DFT results

| formula | case | method | net spin on all the B atoms [electrons] | net spin on all the O atoms [electrons] | net spin on all the Si atoms [electrons] |
|---|---|---|---|---|---|
| low quartz (silicon(IV) oxide) | complex of a boron substitutional on silicon and a boron substitutional on silicon, q = -1, S = 1/2, approximately C1 symmetry | DD-PBE0 on HSE06 geometries | -0.02 | 1.02 | 0.00 |